Simulation summary

Formula & Space group & System & Functional & Formation energy E_f [eV] \\
\hline
tetragonal KAcCl4 & P4/mmm & neutral point defect K_Ac, 24-atom cell, from the pure elements & r2SCAN+D3(BJ) & 8.92 \\